First-principles data

Task: estimate the RPBE result for Sn at the Cu(111)/C-terminated 3C-SiC(-1-1-1) coincidence interface (one impurity atom per 0.72 nm², near-coincidence match of 13:9 surface cells, in-plane rotation 13.9°, misfit accommodated by straining SiC -1.4% and -1.4%) (remark: the same calculation in r2SCAN missed its lab check; an idealized interface, with no sites tried inside the SiC; includes a transfer of charge that parted faces wouldn't have).
Answer: Rice-Wang change in the work of separation per solute atom (negative if embrittling) (solute on the SiC fracture surface) -1.76 eV

Q: What does DFT-PBEsol give for substitutional Cl on the Al sublattice at the Σ7 (321)/[-111] STGB in CsCl-type RuAl (areal solute density 1/1.00 nm⁻²) (remark: not checked against measurements)?
A: The Rice-Wang change in the work of separation per solute atom (negative if embrittling) (solute at its most stable site on either fracture surface) is -3.11 eV.

Task: estimate the RPBE result for Pd at the Cu/TaN coincidence phase boundary, (111) plane of Cu against the Ta-terminated (0001) plane of WC-type TaN (one impurity atom per 0.66 nm², near-coincidence match of 4:3 surface cells, in-plane rotation 30°, misfit accommodated by straining TaN -0.6% and -0.6%) (remark: the same calculation in r2SCAN missed its lab check; an idealized interface, with no sites tried inside the TaN; the conductor would break within itself first).
Answer: Rice-Wang change in the work of separation per solute atom (negative if embrittling) (solute on the Cu fracture surface) 0.08 eV

Task: estimate the DFT (r2SCAN) result for Zn solute at the (10-12)[1-210] symmetrical tilt grain boundary in hcp Ru (areal solute density 1/0.69 nm⁻²) (remark: only its sign was checked against measurements).
Answer: Rice-Wang change in the work of separation per solute atom (negative if embrittling) (solute left where the cleavage finds it) -0.54 eV and change in the work of separation per area (solute left where the cleavage finds it) -0.13 J/m²